* full-Heusler Ru₂TiSn: revPBE+D3 energy of formation -0.65 eV/atom
* RbCu2VS4 (space group Ama2): BEEF-vdW energy of formation -0.86 eV/atom
* C15 YRh₂: RPBE lattice constant a 7.603 Å; vs expt.: a = 7.488 Å (C15 Cu2Mg type)
* Bi2MnTe4 (space group R-3m): GGA-PBE (remark: the highest polar mode's) TO phonon at Γ 145 cm⁻¹
* Ni3B (space group Pnma): HSEsol energy of formation -0.21 eV/atom; vs expt.: formation enthalpy = -88.9 kJ/mol (orthorhombic, 298 K)
* fergusonite LaNbO4 (space group C2/c): r2SCAN+rVV10 energy of formation -3.47 eV/atom
* Cu₂MnIn (space group Fm3̄m): DFT-LDA lattice constant a 6.000 Å; vs expt.: a = 6.206 Å (L21, 298 K)
* MnV2O4 (space group Fd-3m): r2SCAN+D4 energy of formation -2.53 eV/atom